DFT results

* pseudomorphic Au on Mo(110): r2SCAN+rVV10 (remark: this method missed its lab check on wetting) formation energy per atom of monolayer 1 relative to the unstrained bulk metal (negative = wetting) -0.59 eV, per-atom energy of added monolayer 2 with the unstrained bulk metal as zero -0.04 eV, per-atom energy of added monolayer 3 with the unstrained bulk metal as zero 0.06 eV, change in surface free energy from the first ML at 0 K, with the metal chemical potential set to the bulk metal -1.34 J/m2, mean adatom binding energy in the first ML, gas-phase atom reference (positive = bound) 4.40 eV, first-monolayer subsurface energy relative to the surface overlayer, per atom (negative if burial is favoured) 1.42 eV
* YPdGe (Imm2), r2SCAN structure, axes a < c < b: PBEsol + Boltzmann transport with a constant relaxation time (remark: the same calculation in r2SCAN missed its lab check on Hall coefficients for a constant mean free path; so anisotropic that a polycrystal's value can lie far from the mean) initial slope dρ_H/dB of the ordinary Hall resistivity for B ∥ a at 295 K (negative if electron-like) 4.72 ×10⁻¹⁰ m³/C, ordinary R_H at 295 K (H ∥ b, low-field limit, negative if electron-like) 14.7 ×10⁻¹⁰ m³/C, ordinary Hall coefficient R_0 in the low-field limit (T = 295 K, H ∥ c, negative for electrons) 10.5 ×10⁻¹⁰ m³/C, ordinary Hall coefficient R_0 in the weak-field limit at 295 K, averaged over directions (negative for electron-like carriers) 9.96 ×10⁻¹⁰ m³/C
* CaSi2 (calcium disilicide) (R-3m), Si_Ca: RPBE + dilute-defect thermodynamics (remark: not checked against measurements) apparent defect formation energy at 300 °C, stoichiometric composition 1.62 eV, E_f^eff (300 °C, 0.2 at.% excess Ca) 4.05 eV, E_f^eff (300 °C, 0.2 at.% excess Si) 0.40 eV
* a-In–Ga–Zn–O with cation ratio In:Ga:Zn = 1:1:4, O atom (of a hydroxyl; neighbours Zn at 2.02 Å (which has 4 O), Zn at 2.27 Å (5 O), In at 2.30 Å (6 O); H at 0.972 Å; 0.97 Å from the defect) at interstitial H (charge -1; as a hydroxyl; nearest metals Zn at 2.5 Å, In at 2.5 Å, Zn at 2.6 Å, Zn at 2.6 Å and In at 2.7 Å): r2SCAN ΔSCF (remark: a learned potential made the glass; it may ionize in a larger cell; metals trap two of the electrons, and in HSE06 such forms are almost never as stable as charge +1; includes a lasting rearrangement of the glass; without the cell's charged background, about 0.2 eV higher per unit of positive charge) O 1s core-level shift (CLS) from the mean O binding energy in the pristine film 0.93 eV
* amorphous InGaZnO4 of low density (5.24 g/cm³), 16 O atoms (those within 4 Å of the defect) at an O vacancy holding two H (charge 0; as two H on metals; the missing O was bonded to 2 Ga and 1 Zn; nearest metals Ga at 1.9 Å, Zn at 2.1 Å, Ga at 2.2 Å, In at 3.4 Å and Ga at 3.7 Å): r2SCAN (remark: not checked against measurements; a learned potential made the glass) initial-state ⟨E_B(defect) − E_B(no defect)⟩ for the O 1s level of the same atoms 0.01 eV
* F_Si in WSi2(112) (tetragonal phase, Si termination, depth 2.5 Å): RPBE on rescaled rev-vdW-DF2 geometries (remark: the same calculation in rev-vdW-DF2 missed its lab check on pure metals; metastable, as the impurity lies over 1 eV lower away from the site) F_Si defect formation energy with chemical potentials fixed by gas-phase HF minus ½ H2 for F and the elemental solid for Si 3.65 eV, solute segregation energy (zero at the corresponding site 4.4 Å deep, negative where this site is more stable) -0.10 eV
* antipolar orthorhombic (Pbca) Hf0.5Zr0.5O2 with Ce on 6.25% of the cation sites, clamped to the polar phase's (111) plane at -1% biaxial strain, in its own lowest orientation, one quasi-random Hf15Zr15Ce2O64 cell: HSE06 on r2SCAN+rVV10 geometries (remark: not checked against measurements) total energy relative to the ferroelectric orthorhombic (Pca2_1) film -7.7 meV per formula unit
* SiH2 + H channel of gas-phase SiH3 dissociation: r2SCAN-D4//ωB97X-D3(BJ) (remark: not checked against measurements) 0 K bond dissociation energy 3.22 eV
* aminated m-HfO2(001) surface with 3.8 bridging NH2 and 3.8 bridging OH groups per nm², following uptake of 5.7 HF molecules per nm², 1.05 nm² slab cell: r2SCAN+rVV10 (remark: a rebuilt layer, which a real surface needn't reach; the starting surface has a lower form) avg. Bader partial charge, added H on 1 N 0.39 e, mean H-N bond length for added H bonded to 1 N 1.015 angstrom
* AlMe3 adsorbed on fluorinated bixbyite Y2O3(111), with 9.3 F per nm², adsorbed without dissociation, 0.52/nm²: HSE06-D3//r2SCAN+rVV10 (remark: not checked against measurements; one of several forms of this termination) E(adsorbate/surface) − E(surface) − ½E(Al2Me6) -1.77 eV
* hexagonal lanthana, V_O-V_O, charge -3, spin 3/2, on the O site with 4 La at a mean 2.39 Å and the O site with 4 La at a mean 2.39 Å, about C2h symmetry, nucleus: O with 4 La at 2.33 to 2.44 Å, 4.6 Å from the atom with the most spin, mean of 4 alike: r2SCAN on HSE06 geometries (remark: the ground state is unsure; in a test radical the isotropic part was over 25% off the all-electron value) isotropic ¹⁷O hyperfine constant A_iso -0.72 MHz, b(¹⁷O) in A∥ = a + 2b -0.70 MHz
* α-cristobalite SiO2(101) slab with a single-silanol surface coverage of 4.9 per nm², ordered monolayer of the silanetriol C12H25F3O3Si (O-H* + R-Si(OH)3 → O-Si(OH)2R* + H2O, R = 12,12,12-trifluorododecyl), coverage 2.45 molecules nm⁻², 1 per surface cell: r2SCAN+rVV10 on rev-vdW-DF2 geometries (remark: not checked against measurements; the silanes aren't cross-linked) energy change per molecule on reaction of the gas with the uncoated surface (negative if energy is released) -1.64 eV
* polar orthorhombic (Pca21) Hf0.5Zr0.5O2 with Ti on 6.25% of the cation sites, (111) film at -1% biaxial strain, one quasi-random Hf15Zr15Ti2O64 cell, uniform polarization reversal with the polar and spacer layers swapping roles: r2SCAN (remark: not checked against measurements) E_reversed − E_initial (dopants fixed in place) -0.1 meV per formula unit, ferroelectric polarization P_s along c, half of the total reversal 2P_s 53.8 μC/cm²
* Al(Me-amd)(CH3) adsorbed on Rh(111), Me-amd: N,N'-dimethylacetamidinate: rev-vdW-DF2 (remark: this method missed its lab check) formation energy w.r.t. Al(s) + CH4(g) + NH3(g) + H2(g) 1.30 eV
* substrate-free film of 5 cation layers cut parallel to (100) from crystalline TiO2 of the α-PbO2 structure type (Pbcn), Miller indices referred to a 4.5 × 5.5 × 4.9 Å cell, clean surface: r2SCAN+rVV10 (remark: not checked against measurements) mean cation–O bond length for 2-coordinate O at the surface 1.82 angstrom, average net atomic charge (Bader) of surface oxygen with 2 cation neighbors -1.04 e, mean cation–O bond length for 3-coordinate O at the surface 1.96 angstrom, average net atomic charge (Bader) of surface oxygen with 3 cation neighbors -1.19 e
* Ag (silver) (Fm-3m), Be substituting for Ag at the unstable stacking fault for 1/6[11-2] slip on (111): RPBE on r2SCAN geometries (remark: not checked against measurements) segregation energy at the site closest to the fault plane (negative = bound) -0.032 eV
* Ti(OMe)4 adsorbed on bare Si(100), with buckled dimers (p(2×2)), adsorbed without dissociation, 0.85/nm²: rev-vdW-DF2//r2SCAN+rVV10 (remark: the same calculation in r2SCAN+rVV10 missed its lab check; counts from the monomer, though the vapour can be largely dimers) E_ad (negative values indicate attraction to the surface) -2.42 eV
* clean (0001) surface of ruthenium, reaction AlMe3 → AlMe2* + Me* (AlMe3 = trimethylaluminium) at a full inhibitor layer of acetic acid (bound by AcOH → C2H3O2* + ½ H2; 7.6 per nm²), less one molecule per cell,, in-plane cell area 1.57 nm²: r2SCAN+rVV10 (remark: not checked against measurements) reaction energy from the separated reactants to the adsorbed products -1.65 eV
* bulk PbZr0.5Ti0.5O3 crystal with tetragonal P4mm symmetry, ordered alloy, stress-free: TASK on r2SCAN+rVV10 geometries (remark: not checked against measurements) calculated energy gap 3.41 eV
* a-In–Ga–Zn–O with cation ratio In:Ga:Zn = 1:1:2, Zn atom (bonded to 3 O; to 4 O without the defect; 2.57 Å from the defect) at an O vacancy holding one H (charge -1; as H on metal; the missing O was bonded to 2 In and 2 Zn; nearest metals In at 1.7 Å, Zn at 1.9 Å, Zn at 2.0 Å, Zn at 2.6 Å and Zn at 3.3 Å): HSE06 on r2SCAN geometries (remark: such values missed their lab check; a learned potential made the glass; it may ionize in a larger cell; metals trap two of the electrons, and in HSE06 such forms are almost never as stable as charge +1; includes a lasting rearrangement of the glass) C_Q(⁶⁷Zn) 56.5 MHz
* amorphous In-Ga oxide (In:Ga = 3:1), O atom (bonded to 2 In and 1 Ga; 1.50 Å from the defect) at interstitial H (charge +1; as a hydroxyl; nearest metals Ga at 2.4 Å, In at 2.5 Å, Ga at 2.5 Å, In at 2.5 Å and In at 2.6 Å): r2SCAN (remark: such values missed their lab check; a learned potential made the glass; the structure isn't a minimum in HSE06) ¹⁷O QCC (C_Q) 3.21 MHz, asymmetry parameter η of the electric field gradient tensor 0.48
* Ge(100)-(2×1) with one Cl on each dimer atom and adsorbed O2, adsorbed without dissociation, 0.78/nm²: r2SCAN+rVV10 (remark: distant slab atoms move, so it may depend on the cell's size; at best metastable, as a reacted form is lower in r2SCAN+rVV10; a bond of the surface opens) shortest bond from adsorbate O to surface Ge 1.78 angstrom, largest change in d(O–O) from the free to the adsorbed molecule 0.333 angstrom
* oxygen interstitial defect in amorphous In-Ga-Zn oxide of metal composition In:Ga:Zn = 3:2:1, at a site where it rests at charge 0 as a peroxide ion, with O bonded to Ga at 1.91 Å, In at 2.16 Å, and O bonded to Zn at 1.98 Å, Ga at 2.01 Å, Fermi level at the conduction band minimum, against ½O2: HSE06 (remark: a learned potential made the glass; not checked against measurements, and a related check on crystals missed; a single hole may be bound too weakly; one site in one model) formation energy in charge state -1 0.46 eV
* Al–acac bond cleavage (Al(acac)* → Al* + acac*) on the Ni(111) facet, acac: acetylacetonate: harmonic transition-state theory on RPBE//rev-vdW-DF2 log10 of the forward rate coefficient in s⁻¹ at 200 °C -18.5, log10 of the forward rate coefficient in s⁻¹ at 300 °C -13.3, log10 of the forward rate coefficient in s⁻¹ at 400 °C -9.6, 300 °C reverse rate constant per site at unit coverages, log10(k/s⁻¹) 10.5
* reaction AlCpCl* → Al(Cp)* + Cl* on Al-terminated θ-CuAl2(001): optB88-vdW//rev-vdW-DF2 (remark: this method puts whole depositions too far uphill) ΔE_rxn (species adsorbed separately) 0.15 eV
* reaction cyclo[CH2CH2CHCHCH]* → CpH* + H* on Si/Ti-terminated C54-TiSi2(131) (axes a < b < c): harmonic transition-state theory on RPBE//rev-vdW-DF2 log10 of the forward rate coefficient in s⁻¹ at 200 °C 8.4, log10 of the forward rate coefficient in s⁻¹ at 300 °C 9.2, log10 of the forward rate coefficient in s⁻¹ at 400 °C 9.8, 300 °C reverse rate constant per site at unit coverages, log10(k/s⁻¹) 10.1
* amorphous Si3N4 (NH2: 4.3 nm⁻², NH: 4.3 nm⁻²), C atom (in C3H9Si; bonded to 3 H and Si; one of 3 alike) of reacted SiHMe3 (split into C3H9Si (on N) and H (on Si)), θ = 0.86 nm⁻²: HSE06 ΔSCF on r2SCAN+rVV10 geometries (remark: not checked against measurements; one small patch, and a learned potential made the glass; the surface is metastable, as it has a lower form; other products may be lower) core-level C 1s binding-energy shift (relative to C bonded to 3 H and Si in gaseous SiHMe3) -1.30 eV
* β-ZrF4 (100) surface, reaction Zr* + 4 F* + 2 SiCl4(g) → Zr vacancy + ZrF2Cl2(g) + 2 SiFCl3(g) at a top Zr atom (originally bonded to 6 F), 1.54 nm² slab cell: r2SCAN+rVV10 (remark: this method missed its lab check on which materials etch) overall reaction energy, normalized per atom removed 2.76 eV
* supported Rh_4 cluster on bare α-Al2O3(0001), most favorable adsorption geometry found, cluster unreacted with the surface: HSE06+D3(BJ)//r2SCAN+rVV10 (remark: the same calculation in r2SCAN+rVV10 missed its lab check; the flat form isn't level) average adatom–adatom binding energy per atom of the cluster, isolated-adatom reference (positive = attractive) 1.06 eV, binding energy per atom relative to free atoms (positive = bound) 2.97 eV, E_2 + E_2 − E_N (adsorbed clusters, N the total number of atoms) 2.05 eV
* clean Ge(001)-2×1 whose outermost atomic layer is P, reaction 2 P (top layer) → P2(g) + a dimer vacancy (desorption of a group V dimer) at the two atoms of one dimer (bare P and bare P), in-plane supercell area 2.56 nm²: r2SCAN+rVV10 (remark: for the first to leave a perfect terrace) difference in zero-point energy between the separated products and the reactant state (products minus reactant) -0.06 eV
* pristine copper (111) substrate, Fe atom (in C4FeO4; bonded to 4 C, and to 3 Cu of the surface) of reacted Fe(CO)5 (split into C4FeO4 (on Cu) and CO (on Cu)), θ = 1.14 nm⁻²: RPBE ΔSCF on r2SCAN+rVV10 geometries (remark: not checked against measurements; other products may be lower; less sure for a transition metal in a compound) shift in Fe 2p3/2 core ionisation energy (binding energy plus adsorbate-free surface work function) relative to iron attached to 5 C in Fe(CO)5 gas -3.44 eV
* ferroelectric orthorhombic phase of HfO2 with 6.25% Ce on cation sites, the dopants filling neighbouring cation layers perpendicular to [010] one after another, Hf30Ce2O64 periodic cell, no epitaxial constraint, relaxed lattice: PBEsol cell parameter a 5.248 angstrom, lattice parameter b 5.046 angstrom, unit-cell parameter c 5.068 angstrom